Q: What does PBEsol+SOC give for CuRh₂Hf [P4/mmm]?
A: The N(E) within ~0.2 eV of EF is 0.901 states/eV per atom.

Task: estimate the vdW-DF3-opt1 result for W₂ZrTa₃ [P4/mmm] (uniaxial strain ε = +3% along [001]).
Answer: N(E) within ~0.2 eV of EF 0.967 states/eV per atom, E_strained − E_unstrained 9.525 meV per atom and uniaxial tensile stress (negative in compression) 5.719 GPa

Q: What does OFR2 give for NiGdAs [P6₃/mmc] (in the LaNiAs lattice)?
A: The N(E) within ~0.2 eV of EF is 0.432 states/eV per atom, the degree of spin polarisation around EF is 29.68 % and the highest spin magnetic moment among all atomic sites is 6.702 μB.

Task: estimate the OFR2 result for Mo5Ru [P4/mmm].
Answer: N(E) within ~0.2 eV of EF 1.034 states/eV per atom

Task: estimate the HSE result for AlGa₂PdPt₂Ti₃ [Amm2] (remark: doubtful: the average over energy may be far from the value at the Fermi level itself, and can even change the other way).
Answer: N(E) within ~0.2 eV of EF 0.287 states/eV per atom

Task: estimate the WC result for Sc₃S₂ [R-3m] (uniaxial strain ε = +2.4% along [0001]).
Answer: N(E) within ~0.2 eV of EF 0.964 states/eV per atom

Q: What does HISS give for Cu₈Ru [I4/mmm] (at a pressure of 6 GPa)?
A: The N(E) within ~0.2 eV of EF is 0.269 states/eV per atom.

Q: What does r²SCAN give for Sn₂ZnY [P4/nmm] ((001)-plane biaxial strain: -1%)?
A: The N(E) within ~0.2 eV of EF is 0.373 states/eV per atom, the E_strained − E_unstrained is 1.671 meV per atom and the half-trace of the in-plane stress tensor (compression negative) is -1.228 GPa.

Q: What does AM05 give for SrRuZn [P-6m2]?
A: The N(E) within ~0.2 eV of EF is 0.812 states/eV per atom and the mean carrier speed at the Fermi energy is 3.356 10⁵ m/s.

Q: What does HSE give for AlCuPd₂ [P4/mmm]?
A: The N(E) within ~0.2 eV of EF is 0.170 states/eV per atom and the mean carrier speed at the Fermi energy is 7.728 10⁵ m/s.

Task: estimate the HSE result for Rh₃Hf₂Y [P4/mmm].
Answer: N(E) within ~0.2 eV of EF 0.415 states/eV per atom

Task: estimate the LDA result for MnPdLaGe₂ [I-4m2] ((110)-plane biaxial strain: +1%).
Answer: N(E) within ~0.2 eV of EF 0.583 states/eV per atom, degree of spin polarisation around EF -3.95 % and highest spin magnetic moment among all atomic sites 3.337 μB

Q: What does LDA give for InHfTaC [P-3m1]?
A: The N(E) within ~0.2 eV of EF is 0.259 states/eV per atom.

Q: What does GGA-PBEsol give for Al₅Mo [P-62m]?
A: The N(E) within ~0.2 eV of EF is 0.586 states/eV per atom, the G_VRH is 52.16 GPa, the VRH Young's modulus is 136.7 GPa, the elastic tensor component C11 is 212.1 GPa, the elastic tensor component C12 is 82.64 GPa and the elastic tensor component C13 is 79.62 GPa.

Q: What does vdW-DF-C09 give for ScIrRh6 [Fm-3m]?
A: The N(E) within ~0.2 eV of EF is 0.915 states/eV per atom.

Task: estimate the AM05 result for InAu₅ [P-62m].
Answer: N(E) within ~0.2 eV of EF 0.290 states/eV per atom